Simulation summary

Within PET-OMat-S+D3(BJ) (machine-learned potential), ordered Hg₀.₁₂₅Zn₀.₈₇₅S₀.₇₅Te₀.₂₅ [P3m1] (+1% biaxial strain in the (0001) plane) is found to have an energy relative to the unstrained structure of 1.606 meV/atom and an average in-plane stress (σxx + σyy)/2 (tensile > 0) of 1.139 GPa.